Simulation summary

At the HSE06 level, Ag on Zn's site next to Al on Zn's site in wurtzite ZnO (P63mc) (charge +1, spin 1/2, about C1 symmetry, nucleus: Zn with 4 O at 1.96 to 1.98 Å, 3.15 Å from the atom with the most spin) (remark: the isotropic part lacks core polarization) shows an isotropic ⁶⁷Zn hyperfine coupling a of -6.44 MHz and an axial ⁶⁷Zn hyperfine coupling b (A∥ = a + 2b) of -1.17 MHz.